Computed values

Task: estimate the HSE06 result for Cs3LiMg2Cl8 (P-3m1).
Answer: calculated smallest valence-to-conduction band separation at the same k-point 6.65 eV and calculated electronic band gap Eg with SOC included 6.62 eV

Q: What does HSE06 give for Ba₂V₃F₁₂ (P1̄, #2)?
A: The calculated smallest valence-to-conduction band separation at the same k-point is 0.56 eV.

Task: estimate the HSE06 result for Ba₂CuAmO₆ (I4/mmm, #139).
Answer: calculated smallest valence-to-conduction band separation at the same k-point 1.97 eV

Q: What does r2SCAN+rVV10 give for C12H9Br3N2Zn (P-1)?
A: The calculated smallest valence-to-conduction band separation at the same k-point is 2.10 eV.

Task: estimate the HSE06 result for Li₄IrO₅ (I4/m, #87).
Answer: calculated smallest valence-to-conduction band separation at the same k-point 1.89 eV

Task: estimate the HSE06 result for GdCrSeO₆ (P3̄1c, #163).
Answer: calculated smallest valence-to-conduction band separation at the same k-point 3.80 eV

Q: What does HSE06 give for TlSr₂RuO₆ (C2/m, #12)?
A: The calculated smallest valence-to-conduction band separation at the same k-point is 1.91 eV.

Q: What does HSE06 give for La₆N₃S₄Br (Pnma, #62)?
A: The calculated smallest valence-to-conduction band separation at the same k-point is 2.44 eV and the calculated electronic band gap Eg with SOC included is 2.21 eV.

Task: estimate the HSE06 result for HgMoO₄ (C2/c, #15).
Answer: calculated smallest valence-to-conduction band separation at the same k-point 3.84 eV, calculated electronic band gap Eg with SOC included 3.53 eV and calculated min. direct gap (incl. SOC) 3.80 eV

Q: What does HSE06 give for YIn₃S₆ (P2₁/m, #11)?
A: The calculated smallest valence-to-conduction band separation at the same k-point is 2.18 eV and the calculated electronic band gap Eg with SOC included is 1.98 eV.

Q: What does HSE06 give for Rb3Tl3AgCl8 (C2/m)?
A: The calculated smallest valence-to-conduction band separation at the same k-point is 0.98 eV and the calculated electronic band gap Eg with SOC included is 0.96 eV.

Q: What does HSE06 give for Ba2TeO5 (C2/c)?
A: The calculated smallest valence-to-conduction band separation at the same k-point is 4.34 eV, the calculated electronic band gap Eg with SOC included is 4.34 eV and the calculated min. direct gap (incl. SOC) is 4.34 eV.

Q: What does HSE06 give for NaBa₄Pu₃O₁₂ (C2/m, #12)?
A: The calculated smallest valence-to-conduction band separation at the same k-point is 2.74 eV.

Task: estimate the r2SCAN+rVV10 result for Li3(SO3)(OH) (P21/m).
Answer: calculated smallest valence-to-conduction band separation at the same k-point 5.73 eV

Q: What does HSE06 give for Cs₃Y(PO₄)₂ (P2₁, #4)?
A: The calculated smallest valence-to-conduction band separation at the same k-point is 6.26 eV and the calculated electronic band gap Eg with SOC included is 6.26 eV.

Task: estimate the HSE06 result for Na2CeN2 (P-3m1).
Answer: calculated smallest valence-to-conduction band separation at the same k-point 2.87 eV and calculated electronic band gap Eg with SOC included 2.78 eV

Q: What does HSE06 give for C₁₂H₁₀Cl₂N₂Zn (P1̄, #2)?
A: The calculated smallest valence-to-conduction band separation at the same k-point is 3.27 eV and the calculated electronic band gap Eg with SOC included is 3.15 eV.

Q: What does HSE06 give for Ra₂Cu₂NpS₅ (C2/m, #12)?
A: The calculated smallest valence-to-conduction band separation at the same k-point is 1.85 eV.

Q: What does HSE06 give for CuRhS2 (P21/m)?
A: The calculated smallest valence-to-conduction band separation at the same k-point is 2.02 eV and the calculated electronic band gap Eg with SOC included is 1.60 eV.

Q: What does HSE06 give for aluminate sodalite Ca₄Al₆O₁₂S?
A: The calculated smallest valence-to-conduction band separation at the same k-point is 4.96 eV and the calculated electronic band gap Eg with SOC included is 4.94 eV.

Task: estimate the HSE06 result for RuOCl₂ (Immm, #71).
Answer: calculated smallest valence-to-conduction band separation at the same k-point 2.09 eV

Q: What does HSE06 give for SrAgIO6 (P312)?
A: The calculated smallest valence-to-conduction band separation at the same k-point is 1.90 eV and the calculated electronic band gap Eg with SOC included is 1.83 eV.

Task: estimate the HSE06 result for Li2CaZrCl8 (P-1).
Answer: calculated smallest valence-to-conduction band separation at the same k-point 4.52 eV and calculated electronic band gap Eg with SOC included 4.39 eV

Q: What does r2SCAN+U+rVV10 give for NiHCl₄ (P1̄, #2)?
A: The calculated smallest valence-to-conduction band separation at the same k-point is 2.06 eV.